PBEsol on r2SCAN geometries gives ruthenium diffusing by the vacancy mechanism in MoP [P-6m2] (substituting for P, as a complex with a vacant P site) (remark: not checked against measurements; the host rearranges differently round the pair and the lone vacancy) an E_b(solute–vacancy), with E_b > 0 for attraction of 1.01 eV.

HSE06 ΔSCF on r2SCAN+rVV10 geometries predicts that a Mo atom (in C5MoO5; bonded to 5 C, and to N of the surface) of the adsorbed product of the step Mo(CO)6 → Mo(CO)5* + CO on NH2/NH-terminated β-Si3N4(0001) with 6.0 NH2 nm⁻² and 6.0 NH nm⁻² (surface concentration Γ = 0.67 nm⁻²) (remark: its lab check passed, but had no case like this; its calibration, in a metal, may not carry over; the product may have lower forms; less sure for a transition metal in a compound) has a Mo 3d5/2 core-level binding energy (CLBE, from the surface's pre-adsorption vacuum level, aligned to one measured peak) of 232.43 eV.

optB88-vdW on rev-vdW-DF2 geometries gives an ordered monolayer of the phosphonic acid C11H26NO3P (R-PO(OH)2 → RPO3H* + ½ H2, R = 11-aminoundecyl) on bare Ru(0001) (3.17 molecules per nm², 1 per cell) (remark: this kind of calculation missed its lab check; such changes were mostly too negative; noisy by about 0.05 eV) a work-function modification Δϕ due to the coating of -2.59 eV.

r²SCAN predicts that niobium at the nickel position in NiSi [Pnma] (remark: not checked against measurements) has a formation energy above that of the most favorable Nb site, at the Ni-rich extreme where the formation energy of a native defect falls to zero of 1.35 eV, a formation energy above that of the most favorable Nb site, at the Si-rich extreme where the formation energy of a native defect falls to zero of 0.00 eV and a relative formation energy of Nb (most stable site = 0) at chemical potentials midway between the two limits of 0.00 eV.

r2SCAN+rVV10//rev-vdW-DF2 gives the (101) surface of TiSi [Pnma] (outer planes as cut: Ti/TiSi/Si/Si at depths of 0.0/1.0/1.4/2.2 Å, axes: 6.5 × 3.6 × 5.0 Å) (remark: not checked against measurements) a work function φ of 3.18 eV.

r2SCAN on r2SCAN+rVV10 geometries predicts that a surface W atom (bonded to 10 W, and to Cl of the adsorbate; level with the adsorbate-free surface's top heavy atom; one of 2 alike) beside reacted MoO2Cl2 (split into ClMoO2 (on W) and Cl (on W)) on bare W(110) surface (surface concentration Γ = 0.88 nm⁻²) (remark: other products may be lower) has a ground-state q_Bader(W) of 0.14 e, a Bader charge of W with the core hole (hole charge included) of -0.43 e and a highest minus lowest initial-state W 4f7/2 core-level shift (CLS) among like atoms of 0.10 eV.

r²SCAN predicts that Sn on Si's site in Si2N2O [Cmc21] (charge 0, atom: N with 2 Si at 1.70 Å and 1 Sn at 1.97 Å, 2.0 Å from the defect) has a N Bader charge q (ground state) of -2.06 e and a Bader charge difference Δq of N (defective minus pristine crystal) of 0.25 e.

r²SCAN gives La/Nb co-substituted Pca2₁ ZrO2 (La on 3.12% of cation sites, Nb on 3.12% of cation sites) (zero stress, single Zr30LaNbO64 SQS, lowest-energy unconstrained switching path found, 32 f.u. reversed) (remark: not checked against measurements) a polarization switching barrier of 29.2 meV per formula unit.

PBEsol gives a foreign In atom on the (111) crystal face of Cu [Fm-3m] (close-packed B step (triangular riser) of the non-reconstructed (332) vicinal face, 11.7 Å terrace width, In line density 1 per 7.6 Å of step) (remark: not checked against measurements; sensitive to the k-mesh) a step binding energy (most stable step site vs. most stable terrace site, positive if the step is favored) of 0.18 eV, a step energy change Δβ per unit length (In moved from terrace to step) of -23 meV/Å, a log₁₀(θ_step/θ_terrace) for the most favorable step and terrace sites in the dilute Boltzmann limit at 25 °C of 3.0, a log₁₀(θ_step/θ_terrace) for the most favorable step and terrace sites in the dilute Boltzmann limit at 200 °C of 1.9 and a log₁₀(θ_step/θ_terrace) for the most favorable step and terrace sites in the dilute Boltzmann limit at 400 °C of 1.3.

LC-ωPBE-D3(BJ)/SMD//B3LYP-D4 gives H3O⁺-assisted Si–O bond cleavage by HF in the low-k organosilicate cluster model Si(CH3)(OH)2-OH in aqueous solution (1 M pre-complexed etchant, +3 explicit H2O, associative route) (remark: this method missed its lab check) a ΔG‡ at 25 °C (maximum rise in G from the reactants or any prior minimum) of 69.0 kJ mol⁻¹ and a lg(k/s⁻¹) per bond from Eyring theory at 25 °C and c(preassociated etchant) = 1 mol/L of 0.7.

HSE06 ΔSCF on r2SCAN+rVV10 geometries predicts that an N atom (in C8H25HfN4; bonded to 2 C and Hf, and to Hf of the surface) of reacted Hf(NMe2)4 (turned into C8H25HfN4 (with H from the slab, on Hf and O)) on non-crystalline HfO2 carrying 6.7 OH per nm² of surface (surface concentration Γ = 0.84 nm⁻²) (remark: not checked against measurements; one small patch, and a learned potential made the glass; other products may be lower) has a N 1s binding energy shift relative to N bonded to 2 C and one Hf in gas-phase TDMAH of -0.46 eV.

r²SCAN predicts that migration of the boron interstitial in RuSi [Pm-3m] (rate-limiting transition state for 3D diffusion, B with 3 Si and 2 Ru neighbors) has a B Bader charge of -0.71 e and a Bader atomic volume of boron of 8.1 Å3.

PBEsol ΔSCF on r2SCAN+rVV10 geometries gives a Zr atom (in Cl2Zr; bonded to 2 Cl, and to 2 O of the surface) of the adsorbed product of the step O-H* + O-ZrCl3* → (O)2ZrCl2* + HCl (earlier: ZrCl4 binds at O-H and loses Cl as HCl) on amorphous SiO2 with 4.1 OH per nm² (coverage 0.69 per nm²) (remark: its lab check passed, but had no case like this; one small patch, and a learned potential made the glass; the surface is metastable, as it has a lower form; its calibration, in a metal, may not carry over; the product may have lower forms; less sure for a transition metal in a compound) a Zr 3d5/2 core-level binding energy (CLBE, from the surface's pre-adsorption vacuum level, aligned to one measured peak) of 188.17 eV.

LAK on r2SCAN geometries gives an O atom (bonded to 2 In, 1 Ga and 1 Zn; 3.89 Å from the defect) at interstitial H (charge +1; as a hydroxyl; nearest metals Ga at 2.4 Å, In at 2.6 Å, In at 2.7 Å, In at 2.9 Å and In at 3.0 Å) in a-InGaZnO (In:Ga:Zn = 1:2:1) (remark: such values missed their lab check; a learned potential made the glass) a NQCC C_Q for ¹⁷O of 1.28 MHz.

r2SCAN on HSE06 geometries predicts that an indium-site vacancy in bixbyite In2O3 (charge +1, spin 1, on the In site with 6 O at a mean 2.19 Å, about C1 symmetry, nucleus: In with 6 O at 2.07 to 2.29 Å, 2.29 Å from the atom with the most spin) (remark: a lower, rearranged state exists; the state is in doubt; the sign means little, as η is near 1) has a ¹¹⁵In nuclear quadrupole coupling constant of 139 MHz.

ωB97X-D3(BJ) predicts that gaseous TaCl4(OEt)⁻ (doublet, anion of: tetrachloro(ethoxo)tantalum) has a largest ∠Cl–Ta–O of 121 degrees.